Computed values

compound	space group	method	remark	enthalpy of formation [eV per atom]
tetragonal Pb$_6$SiGeO$_2$	P4/mmm	PBEsol	-	-0.1
L21 FeCo$_2$In	-	vdW-DF2	doubtful: it includes the strain energy of another functional's geometry	0.3
monoclinic Sn$_5$CdSe$_6$	C2/m	MACE-MPA-0 (machine-learned potential)	-	-0.4
monoclinic C$_4$H$_6$N$_{10}$	P2$_1$/c	PET-OMat-S (machine-learned potential)	doubtful: it includes the strain energy of another functional's geometry	0.0
tetragonal Ba$_2$Zr$_2$N$_5$	P4/mmm	LDA	-	-1.1
monoclinic cobalt digermanide	C2/m	HSE06	-	0.1
WMoSSe2Te	P3m1	HSE06	doubtful: it includes the strain energy of another functional's geometry	-0.6
tetragonal RuCo$_2$AlC	P4/mmm	PBEsol	-	-0.2
trigonal Zr$_2$PdAg$_3$Al$_2$	P3m1	r2SCAN	-	-0.3
Cs2NaSbClF5	I4mm	PBEsol	-	-2.4
tetragonal Ba$_2$PVN$_4$	P4mm	SevenNet-l3i5 (machine-learned potential)	-	-0.6
trigonal InGa$_3$P$_2$As$_2$	P3m1	PBEsol+D3	-	-0.3
W2Co3Ag3	Amm2	PET-OMat-S (machine-learned potential)	-	0.6
HfTa2TiO8	P2/m	WC	doubtful: it includes the strain energy of another functional's geometry	-3.0
Mo3Pd2	I4/mmm	HSE06	doubtful: it includes the strain energy of another functional's geometry	0.1
trigonal Sr$_2$MgH$_6$	P$\bar{3}$m1	r2SCAN	-	-0.5